[a collision-limit estimate on CCSD(T)//PBE0-D3(BJ)] the gas-phase reaction MgCp(NEt2) → MgCp + NEt2 (remark: not checked against measurements): log10 of an upper bound on the high-pressure rate constant in s⁻¹ (200 °C) = -14.7, log10 of an upper bound on the high-pressure rate constant in s⁻¹ (300 °C) = -8.9, log10 of an upper bound on the high-pressure rate constant in s⁻¹ (400 °C) = -4.8
[r2SCAN on r2SCAN+rVV10 geometries] La substituting for Zr at the 180° domain wall on (100) in ferroelectric orthorhombic (Pca2_1) ZrO2, with the tetragonal pattern reversed and the polar layers in register, charge -1, defect at (0, 0, 0) of the non-polar parent's cell, one defect per 51 Å² of wall (remark: not checked against measurements; uncorrected for its images' field, which can attract the wall): binding energy to the wall (positive if they attract) = 0.365 eV, size of its energy difference between the two domains = 0.000 eV
[transition-state theory on rev-vdW-DF2//r2SCAN+rVV10] bare Cu(111), reaction AlMe2(OiPr) → AlMe(OiPr)* + Me* (AlMe2(OiPr) = isopropoxodimethylaluminium) at a full inhibitor layer of butanethiol (bound by BuSH → C4H9S* + ½ H2; 6.1 per nm²), 1.48 nm² cell, gas at 10 Pa (remark: not checked against measurements; from a constrained structure, not a true saddle; the final products' energy is unknown; the inhibitors move aside, over an unknown barrier; with estimated vibrations): log10 of the net rate per site in s⁻¹, ignoring competing reactions (150 °C) = -55.5, log10 of the net rate per site in s⁻¹, ignoring competing reactions (250 °C) = -45.2, log10 of the net rate per site in s⁻¹, ignoring competing reactions (350 °C) = -38.2
[rev-vdW-DF2] reaction Mo((CH3)3CN)2* → Mo(CH3C(CH2)(CH3)N)((CH3)3CN)* + H* on Mo(321): C-H distance in the transition state (breaking bond) = 1.54 Å, magnitude of the transition state's imaginary frequency (rigid slab) = 918 cm-1, net Bader charge on the adsorbate in the transition state = -1.62 e, zero-point correction to the forward barrier = -0.15 eV
[HSE] O-deficient orthorhombic Pca2_1 HfO2 with uncompensated vacancies on 3.12% of the O sites, fully relaxed Hf32O62 supercell (remark: not checked against measurements): mean static permittivity (at fixed strain) = 20.9, mean optical permittivity = 4.72, static permittivity along the long axis a (at fixed strain) = 18.7, static permittivity along b (at fixed strain) = 22.7, static permittivity along the polar axis c (at fixed strain) = 21.5
[GGA-PBEsol] β-Si3N4(0001) with 6.0 NH2 and 6.0 NH per nm², band of the symmetric N-H stretch of NH2 bonded to Hf (one mode per cell) at the reacting site after the step N-HfCl3* + NH3 → N-HfCl2(NH2)* + HCl (earlier: HfCl4 binds at N-H and loses Cl as HCl), 1.5 nm² cell (remark: the product may have lower forms): mean length of the stretching bonds = 1.028 Å
[ωB97M-V without VV10//ωB97X-D3(BJ)] gaseous Ti(O)H2, name: dihydridooxotitanium: dipole moment = 3.96 D
[TASK on r2SCAN geometries] cubic ZnTe (zinc telluride) (F-43m), (111) CTB, rotational twin, out-of-plane strain of −3%, with the work done against the resulting stress, held constant, included, one boundary per 34 Å (remark: not checked against measurements; a shift away from the gap comes only from the repetition): computed band gap narrowing = 0.038 eV, valence band edge relative to the perfect crystal's = -0.007 eV, conduction band edge relative to the perfect crystal's = -0.046 eV
[ωB97M-V//PBE0-D3(BJ)] the gas-phase reaction Lu(OMe)3 → Lu(OMe)2 + OMe (remark: not checked against measurements): bond dissociation enthalpy at 298 K = 444.0 kJ/mol, Gibbs energy of reaction at 298 K and 1 bar = 402 kJ/mol, Gibbs energy of reaction at 500 K and 1 bar = 371 kJ/mol, Gibbs energy of reaction at 700 K and 1 bar = 339 kJ/mol
[GGA-PBEsol] Sn_2 cluster adsorbed on Ti(0001), lowest-energy flat-lying configuration (remark: the program warned about an electronic state; the slab's magnetism may be an artefact): shortest Sn-Sn distance within the cluster = 2.93 Å, shortest distance to a surface Ti atom = 2.73 Å, net Hirshfeld spin moment on the cluster = 0.0 μB, adhesion energy against the free cluster frozen in this shape (positive if bound) = 6.53 eV
[HSE] zinc-blende GeSi (F-43m), Sb on Ge's site (remark: a further charge may be stable; this method missed its lab check): highest stable charge = 1 e, lowest stable charge = 0.00 e
[HSE06 ΔSCF on r2SCAN+rVV10 geometries] Si(100)-(2×1), with one Cl on each dimer atom, Si atom (in SiH3; bonded to 3 H, and to Si of the surface) of reacted Si2H6 (split into ClH3Si (with Cl from the slab, with no bond to the surface) and SiH3 (on Si)), coverage 0.85 per nm² (remark: not checked against measurements; other products may be lower): core-level Si 2p3/2 binding-energy shift (relative to Si bonded to 3 H and Si in gaseous Si2H6) = -1.22 eV
[rev-vdW-DF2//r2SCAN+rVV10] clean Co(0001) surface, reaction [C6H17N2Si]* + Ru(EtCp)2 → EtCp* + [C6H17N2Si]Ru(EtCp)* (Ru(EtCp)2 = bis(ethylcyclopentadienyl)ruthenium) at a full inhibitor layer of bis(dimethylamino)dimethylsilane (bound by SiMe2(NMe2)2 → SiC6H17N2* + ½ H2; 0.7 per nm²), A = 1.47 nm² per cell (remark: not checked against measurements; from a constrained structure, not a true saddle): transition-state energy (relative to the separated reactants) = 1.41 eV, activation barrier (from the adsorbed state) = 1.97 eV
[scalar-relativistic PBE0] free pair of neutral niobium and cadmium atoms, spin treatment: unrestricted, state: lowest found (remark: unlike r2SCAN's): net number of unpaired spins (0.3 Å apart) = 3, net number of unpaired spins (0.8 Å apart) = 3, net number of unpaired spins (0.9 Å apart) = 5
[ωB97M-V/SMD//B3LYP-D4] intermediate in the aqueous cleavage of the In-O bond of In(OH)2(H2O)-OGa(OH)2(H2O) (a cluster model of an oxide of In, Ga, Zn or Sn, such as IGZO or ITO) by F⁻, 3 further explicit waters, etchant at 1 mol/L, a path on which the metal first binds the new group; at this point: with the bond whole and a new group other than water on the metal: In-O Wiberg bond order (bond to the leaving group) = 0.29, intrinsic atomic orbital charge on the central In = 1.57 e, intrinsic atomic orbital charge on the leaving O = -0.86 e, In-F Wiberg bond order (new bond) = 0.42
[transition-state theory on rev-vdW-DF2//r2SCAN+rVV10] OH-terminated amorphous Al2O3 (7.2 OH nm⁻²), reaction O-[C4H12NSi]* + MoOF4 → O-MoOF3* + [C4H12NSi]F at a full inhibitor layer of bis(dimethylamino)dimethylsilane (bound by SiMe2(NMe2)2 + H* → SiC4H12N* + C2H7N; 1.8 per nm²), 1.11 nm² surface unit cell, gas-phase pressure of 10 Pa (remark: not checked against measurements; from a constrained structure, not a true saddle; one patch of a glass that a learned potential made; other bonds change too; the slab has a lower form; with estimated vibrations): log10 of the rate constant of the reaction from the adsorbed state in s⁻¹ (400 °C) = 1.6
[HSE06 on r2SCAN geometries] amorphous In-Ga-Zn oxide (In:Ga:Zn = 2:2:1), In atom (bonded to 6 O; to 5 O without the defect; 2.63 Å from the defect) at interstitial H (charge +1; as a hydroxyl; nearest metals Ga at 2.4 Å, In at 2.6 Å, In at 2.7 Å, In at 3.0 Å and Ga at 3.3 Å) (remark: such values missed their lab check, which had only other elements; a learned potential made the glass; includes a lasting rearrangement of the glass): quadrupole coupling C_Q of ¹¹⁵In = 259 MHz
[LDA] polar Pca2₁ Hf0.5Zr0.5O2 containing Y on 6.25% of cation sites together with compensating O-site vacancies on 1.56% of O sites, (111) film, -1% biaxial strain, Hf15Zr15Y2O63 SQS cell, homogeneous polarization switching via the tetragonal phase (remark: not checked against measurements; probably an upper bound): switching barrier = 43.5 meV per formula unit
[r2SCAN on r2SCAN+rVV10 geometries] pristine TiN (100) facet, surface Ti atom (bonded to 5 N, and to C of the adsorbate; 0.2 Å above the adsorbate-free surface's top heavy atom) beside intact adsorbed tricarbonyl(1,3-cyclohexadiene)ruthenium, at a coverage of 0.86/nm²: Bader charge of Ti (ground state) = 1.82 e, Bader charge of Ti (with the core hole, counting its charge) = 1.44 e
[transition-state theory on r2SCAN+rVV10] methylated a-SiO2 (SiOCH model) with 2.8 Si-CH3 and 1.4 OH per nm², reaction acetone → C3H6O(CH3)* (in which the surface's Si-C bond parts, with what it took from the surface in brackets), 1.45 nm² surface unit cell, gas-phase pressure of 10 Pa (remark: this method missed its lab check on sticking probabilities; one patch of a glass that a learned potential made; the slab may have a lower form; with estimated vibrations): log10 of the prefactor of the reaction from the adsorbed state in s⁻¹ (250 °C) = 12.0, log10 of the rate constant of the reaction from the adsorbed state in s⁻¹ (250 °C) = -16.4
[optB88-vdW//rev-vdW-DF2] adsorbed atomic Cl on Si-terminated TaSi2(10-12) (remark: the same calculation in rev-vdW-DF2 missed its lab check): adsorption energy (negative if bound) = -3.57 eV, formation energy (against HCl(g) and H2(g)) = -1.37 eV
[r²SCAN] cubic Ta (elemental tantalum) (Im-3m), fully relaxed (112)[-1-11] shear deformation: true shear stress (at 1.4% shear strain) = 0.77 GPa, true shear stress (at 3.5% shear strain) = 1.98 GPa, true shear stress (at 7% shear strain) = 3.88 GPa, true shear stress (at 10.5% shear strain) = 5.27 GPa, true shear stress (at 14% shear strain) = 5.79 GPa
[ωB97M-V//ωB97X-D3(BJ)] the gas-phase dissociation IrH2Cl2⁺ → IrH2Cl + Cl⁺ (remark: not checked against measurements): dissociation energy at 0 K = 6.92 eV
[r2SCAN+rVV10] otherwise H-terminated AlN(0001), reaction Mg(C5H5)2(g) + NH2* → NH(MgC5H5)* + C5H6(g) (exchange with a surface group; the two bonds swap partners) at a surface Al atom, three out of four top-layer atoms carry H, as does an Al next to the site, 1.00 nm² simulation cell (remark: not checked against measurements; the surface rearranged as it relaxed): adsorption energy before reaction (negative if bound) = -1.22 eV, reaction energy (from the separated reactants to the separated products) = 0.03 eV, reaction energy (from the separated reactants to the adsorbed products, before desorption) = -0.54 eV, desorption energy of the gaseous product = 0.57 eV
[r2SCAN+rVV10//rev-vdW-DF2] decomposition of surface-bound CN into carbon and N adatoms on Ru(0001) (remark: the same calculation in rev-vdW-DF2 missed its lab check; the barrier may be too low, as DFT didn't follow the whole path): activation barrier from the adsorbed reactant = 1.47 eV
[r2SCAN+rVV10] acetone adsorbed on a free monolayer of MoS2, not dissociated, surface concentration 0.72E14 cm-2: shortest nonbonded distance from adsorbate O to surface S = 3.36 Å
[rev-vdW-DF2] CHCHCHCHC adsorbed on an aluminum-terminated γ-TiAl(110) slab: shortest bond from adsorbate C to surface Ti = 2.08 Å, shortest bond from adsorbate C to surface Al = 2.09 Å, shortest bond from adsorbate H to surface Ti = 1.90 Å, longest C-C bond length within the adsorbate = 1.45 Å, longest C-H bond length within the adsorbate = 1.16 Å
[RPBE] TiSi2 (Cmcm), off-center O on Si's site, the 4c Si site whose nearest neighbor is Si at 2.38 Å (remark: not checked against measurements): formation energy relative to that of O's most stable site (extreme Ti-rich limit, where a native defect costs no energy) = 0.00 eV, formation energy relative to that of O's most stable site (extreme Si-rich limit, where a native defect costs no energy) = 1.00 eV, formation energy relative to that of O's most stable site (chemical potentials midway between their two extremes) = 0.00 eV
[harmonic transition-state theory on r2SCAN+rVV10//rev-vdW-DF2] reaction SiBr* → Br* + Si* on Si-terminated TiSi(210) (axes b < c < a) (remark: the same calculation in rev-vdW-DF2 missed its lab check on barriers): log10 of the forward rate constant in s⁻¹ (200 °C) = 11.8, log10 of the forward rate constant in s⁻¹ (300 °C) = 11.9, log10 of the forward rate constant in s⁻¹ (400 °C) = 12.0, log10 of the backward rate constant in s⁻¹ (300 °C, per site at unit coverages) = 8.7
[r²SCAN] Cl on O's site in amorphous In-Ga-Zn oxide (In:Ga:Zn = 1:4:1), charge +1, as a chloride ion, with Cl bonded to Zn at 2.32 Å, Zn at 2.42 Å, Ga at 2.60 Å, In at 2.60 Å (remark: a learned potential made the glass): highest harmonic wavenumber of the defect's atoms, with the host held = 286 cm-1, Bader charge of that Cl = -0.65 e
[rev-vdW-DF2] elementary step *HfNCl → *HfN + *Cl over Hf/N-terminated HfN(100) (remark: this method missed its lab check; the program warned about an electronic state): activation barrier from the adsorbed reactant = 0.65 eV
[a collision-limit estimate on ωB97M(2)//PBE0-D3(BJ)] the gas-phase reaction Hf(NEtMe)(OMe)3 → Hf(OMe)3 + NEtMe (remark: not checked against measurements): log10 of an upper bound on the high-pressure rate constant in s⁻¹ (200 °C) = -20.7, log10 of an upper bound on the high-pressure rate constant in s⁻¹ (300 °C) = -13.4, log10 of an upper bound on the high-pressure rate constant in s⁻¹ (400 °C) = -8.2